Simulation summary

α-cristobalite SiO₂(101) with a single-silanol density of 4.9 × 10^14 cm⁻², etch step (*O)3Si(OH) + HF(g) + H2O(g) → (*O)2SiF(OH) + *OH + H2O(g) (HF breaking the Si-O back bond, with H2O as the proton's relay), 1.63 nm² cell; transition-state theory on ωB97M-V//r2SCAN+rVV10 (remark: r2SCAN+rVV10 missed its lab check on barriers; the products lie above the transition state); base-10 logarithm of the forward rate constant in s⁻¹ at 25 °C, with the adsorbed state as the initial state: -7.7; base-10 logarithm of the forward rate constant in s⁻¹ at 250 °C, with the adsorbed state as the initial state: 0.4; base-10 logarithm of the forward rate constant in s⁻¹ at 600 °C, with the adsorbed state as the initial state: 4.7
SiMe4 adsorbed on amorphous InGaZnO4 with 6.9 OH per nm², coverage 0.86 per nm², intact; r2SCAN+rVV10 (remark: not checked against measurements; one small patch, and a learned potential made the glass; the surface is metastable, as it has a lower form); ΔE_ads (negative means binding): -0.60 eV